Computed values

- IrMo₄ [I4/m]: PET-OMat-S (machine-learned potential) (remark: without LO-TO splitting) maximum zone-center phonon frequency (no LO-TO splitting) 232 1/cm